Computed values

Crystal	Symmetry	Case	Method	Remark	Result
one In atom on free-standing monolayer 1T-TiS2 with two S vacancies, one in each face and as close as they can be	-	-	rev-vdW-DF2 on r2SCAN+rVV10 geometries	the same calculation in r2SCAN+rVV10 missed its lab check; includes a lasting relaxation of the sheet; the empty opening is metastable; a site away from the opening is lower	E_sheet + E_free atom − E_sheet+atom at the most stable site 2.94 eV; energy of the lowest-energy site referenced to the adatom on the pristine sheet -0.04 eV
hydroxylated (-111) surface of monoclinic ZrO2, with 4.5 bridging OH groups per nm²	-	reaction O-H* + Ru(EtCp)(NC4H4) → O-Ru(EtCp)* + pyrrole (Ru(EtCp)(NC4H4) = (ethylcyclopentadienyl)(pyrrolyl)ruthenium), 1.33 nm² supercell	rev-vdW-DF2//r2SCAN+rVV10	r2SCAN+rVV10 missed its lab check on barriers; a higher saddle may lie on the way; a lower path may exist	barrier height measured from the adsorbed state 1.62 eV; transition-state energy referenced to the reactants at infinite separation 0.20 eV
non-crystalline In–Ga–Zn oxide with [In]:[Ga]:[Zn] = 2:2:1	-	98 O atoms, defect-free, melt-quenched sample 4	r2SCAN meta-GGA	not checked against measurements; a learned potential made the glass	standard deviation of the initial-state O 1s core-level shift across atoms 0.34 eV; minimum initial-state O 1s binding energy shift relative to the mean -0.80 eV; highest initial-state O 1s binding energy minus the mean for the same atoms 0.83 eV
Ga-Ta co-doped m-Hf0.5Zr0.5O2 (P21/c), 6.25 cat% Ga and 6.25 cat% Ta	-	no applied stress, one SQS realization with cell contents Hf14Zr14Ga2Ta2O64	r2SCAN+rVV10	-	ρ 8.020 g cm⁻³; effective polar optical phonon frequency 341 cm⁻¹
gas-phase dissociative electron attachment e⁻ + HfCl(NMe2) → Hf(NMe2) + Cl⁻	-	-	PBE0-D3(BJ)//ωB97X-D3(BJ)	not checked against measurements; the spin-orbit correction may lower a closed shell slightly too much	thermodynamic threshold energy at 0 K 1.65 eV
LaScO3 crystallized in a perovskite lattice	-	epitaxial (111) film, -2% in-plane biaxial strain, P21/c symmetry, axes apc ≤ bpc ≤ cpc	DFT-LDA	the same calculation in PBEsol on the r2SCAN+rVV10 structure missed its lab check	aa component of the electronic dielectric tensor 5.02; ion-clamped dielectric constant along b 5.17; high-frequency dielectric constant along c 5.17
gas-phase dissociative electron attachment e⁻ + SnMe2F2 → SnMe2F⁻ + F	-	-	ωB97M-V//ωB97X-D3(BJ)	not checked against measurements	thermodynamic threshold energy at 0 K 3.07 eV
two H sitting in one O vacancy of amorphous In-Ga-Zn oxide having In:Ga:Zn = 4:1:1	-	mean of the values at the individual sites	r2SCAN meta-GGA	a learned potential made the glass; not checked against measurements; the RPA puts such levels lower in energy	transition level ε(2+/0) measured down from the CBM -1.06 eV; +2/0 defect level depth below the conduction band edge (positive = below EC), after any hop to a lower-energy site in each charge state -0.99 eV
bare TiN(100)	-	reaction SiMe(NMe2)3 → C7H20N3Si* + H* (by C-H scission, with the H going to the surface's N; SiMe(NMe2)3 = tris(dimethylamino)(methyl)silane), 1.16 nm² cell	RPBE//r2SCAN+rVV10	r2SCAN+rVV10 missed its lab check on barriers	barrier height measured from the adsorbed state 1.05 eV; transition-state energy referenced to the reactants at infinite separation 2.34 eV
the reaction Ir(EtCp)(chd)(g) + 69/2 O3(g) → Ir(s) + 13 CO2(g) + 69/2 O2(g) + 17/2 H2O(g)	-	chd: 1,3-cyclohexadiene	rev-vdW-DF2	this method missed its lab check, putting depositions too far uphill	E_elec(products) − E_elec(reactants) -117.37 eV; free energy change of the reaction at 200 °C, 1 bar of each gas -131.08 eV; free energy change of the reaction at 300 °C, 1 bar of each gas -134.06 eV; free energy change of the reaction at 400 °C, 1 bar of each gas -136.97 eV
zinc blende Al0.67Sc0.33N with Gd on 12.5% of the cation sites	-	stress-free, one quasi-random Al26Sc16Gd6N48 cell	r2SCAN+rVV10	-	cell volume per cation 25.04 Å3
gas-phase ion-pair formation e⁻ + Ru(C2Me2)(CO)3 → Ru(C2Me2)(CO)2⁻ + CO⁺ + e⁻	-	C2Me2: 2-butyne	ωB97M-V//ωB97X-D3(BJ)	not checked against measurements	thermodynamic threshold energy at 0 K 14.27 eV
amorphous SiO2 on amorphous InGaZnO4	-	Zn atom (bonded to 4 O at 1.93 to 2.13 Å; 4.1 Å from the defect's centre; 3.2 Å into the amorphous InGaZnO4 from the interface) at a Ga vacancy with added H (charge 0; 2.8 Å into the amorphous InGaZnO4 from the interface) in a stack	HSE06 ΔSCF	atoms' shifts narrowly missed their lab check; one small model of the interface; includes a wider rearrangement of the stack	defect-induced shift in the Zn 2p binding energy of the same atom 0.00 eV
wolfram	Im-3m	free-standing 1.35 nm thick (110) film, thickness of 6 atomic planes	r2SCAN meta-GGA	-	N(EF) 0.520 states/(eV atom)
(101) surface of α-cristobalite SiO2 with a single-silanol density of 4.9 nm⁻²	-	C atom (in C4H9Cl2HfO; bonded to 3 H and C; one of 3 alike) of the adsorbed product of the step O-HfCl3* + tBuOH → O-HfCl2(OtBu)* + HCl (earlier: HfCl4 binds at O-H and loses Cl as HCl), adsorption density 0.61 nm⁻²	PBEsol ΔSCF on r2SCAN+rVV10 geometries	its lab check passed, but had no case like this; the product may have lower forms	C 1s core-level binding energy (CLBE, from the surface's pre-adsorption vacuum level, aligned to one measured peak) 290.10 eV
non-crystalline In–Ga–Zn oxide with [In]:[Ga]:[Zn] = 3:1:2	-	O atom (of a hydroxyl; neighbours Zn at 1.94 Å (which has 4 O), In at 2.13 Å (6 O), In at 2.31 Å (5 O); H at 1.046 Å; 1.05 Å from the defect) at interstitial H (charge +1; as a hydroxyl; nearest metals Zn at 2.3 Å, Zn at 2.4 Å, In at 2.6 Å, In at 2.6 Å and In at 2.8 Å)	r2SCAN with half a core hole	such values missed their lab check; a learned potential made the glass	shift in the O K-edge absorption threshold with respect to the same atom without the defect 2.23 eV; O K-edge XAS spectral centroid relative to that of the same atom in the absence of the defect 1.59 eV